DFT results

crystal; symmetry; system; theory; E_g to the CB edge at the BZ-boundary k-point (0, 1, 0) [eV]
Si(S0.75Se0.25)2; Ibam, #72; random alloy; HSE06; 3.44